Compound & Symmetry & Case & Functional & Remark & Result & expt. \\
\hline
HfCo$_{4}$Ag & #216 & nickel-on-cobalt substitution (NiCo), 1 out of 16 & r2SCAN & - & density of states within about 0.4 eV of the Fermi energy 0.875 states/eV per atom; spin polarisation near the Fermi level -53.59 %; total magnetization of the cell 21.99 μ_B; largest local magnetic moment (spin contribution) 1.746 μ_B & - \\
UCu$_{2}$Ge$_{2}$(100) & #139 & 4.0 Å thick & HSE12 & - & calculated energy gap 0.00 eV & bulk UCu2Ge2 (ThCr2Si2 type, I4/mmm): band gap 0 eV (a metal, no gap) \\
MgZrN2 & I41/amd & (101) surface, 12.0 Å film & TM & - & VBM depth below vacuum 4.25 eV & - \\
Cu2SiSe3 & Cc & - & HSE06 & - & calculated E$_{g}$^dir 1.426 eV & - \\
Ba$_{4}$P$_{2}$O(110) & #64 & 16.2 Å thick & HISS+SOC & - & EA 1.27 eV & - \\
HfZrSi2 & Amm2 & - & r2SCAN & - & density of states within about 0.4 eV of the Fermi energy 0.301 states/eV per atom & - \\
HfPtSi & Pnma & As substituting for Si, 1 in 8 & HSE06 & - & calculated E$_{LUMO}$ − E$_{HOMO}$ 0.000 eV & - \\
Pt4NiGa & Cmmm & - & PBEsol & - & ΔH$_{f}$ -0.33 eV/atom & - \\
TiCo2Al & Imm2 & (100) surface, 7.7 Å film & PBEsol & - & surface energy σ 2.64 J m-2 & - \\
Hg$_{3}$Zn$_{3}$Se$_{4}$Te$_{2}$ & #8 & - & PBEsol & - & ΔH$_{f}$ -0.34 eV/atom & - \\
NbPd & P4/mmm & (110) surface, 7.9 Å film & r2SCAN+rVV10 & - & density of states within about 0.2 eV of the Fermi energy 1.044 states/eV per atom & - \\
Yb$_{3}$Ag$_{2}$HgGe$_{3}$ & #38 & - & r2SCAN & doubtful & lattice parameter along the a axis 4.271 angstrom; unit-cell parameter b 12.35 angstrom & - \\
CuNiV2O7 & Cc & - & r2SCAN & - & ΔH$_{f}$ -1.96 eV/atom & - \\
Mn$_{2}$Rh$_{6}$B(111) & #225 & 8.9 Å thick & r2SCAN & - & ⟨d$_{NN}$⟩ 2.183 angstrom; separation of the film's two opposite outermost atomic planes 6.773 angstrom; shortest interatomic distance d$_{min}$ 2.006 angstrom & - \\
MoWCl$_{6}$Br$_{2}$ & #44 & - & HSE06 & doubtful: it includes the strain energy of another functional's geometry & mixing enthalpy with respect to Immm WCl$_{3}$Br and Immm MoCl$_{3}$Br -7.002 meV atom⁻¹ & - \\
MgSe2 & R-3m & neutral Mg-on-Se antisite, 24-atom cell, Se-rich & PBEsol & - & ΔE$_{f}$ 3.36 eV & - \\